Computed values

Crystal, System, Theory, Remark, "Spin-only total magnetic moment of the supercell, charge state +2 [Bohr magnetons]", "Nearest-neighbor distance of the Sb atom, to C, charge state +2 [Å]", IAO partial charge on Sb (charge state +2) [e]
a Si dangling bond (backed by three C) with Sb in place of the Si near the interface of SiO2 on the polar faces of 4H-SiC, "0.8 Å into the 4H-SiC from interface 1, the Si face, (0001), of 4H-SiC against SiO2", HSE, one site in one model, 0.00, 2.045, 1.51